Calculated properties

formula	case	method	remark	result
V_O–2H complex near the interface of a-HfO2 on a-InGaZn4O7	d_int = 1.0 Å (in a-HfO2, from interface #1)	DFT (r2SCAN)	one site in one model; the defect moves or rebonds away from this site; a lower structure may be missing; the passivant doesn't stay bonded at the defect; its depth differs with its charge; not checked against measurements	binding energy against dissociation into 2 free H atoms (positive = bound), at E_F = E_V of amorphous InGaZn4O7 8.47 eV; E_B (positive = exothermic binding) from 2 atomic H, midgap E_F in a-InGaZn4O7 7.14 eV; binding energy of 2 H relative to free atoms (positive = bound), with the Fermi level at the conduction band minimum of amorphous InGaZn4O7 5.82 eV
V_O–2H complex near the a-SiO2/a-InGaZnO4 interface in model 2	d_int = 6.6 Å (in a-InGaZnO4, from interface #1)	DFT (r2SCAN)	one site in one model; the passivant doesn't stay bonded at the defect; includes a wider rearrangement of the stack; an unsure charge correction; not checked against measurements	binding energy of 2 H relative to free atoms (positive = bound), with the Fermi level at the conduction band minimum of amorphous InGaZnO4 8.57 eV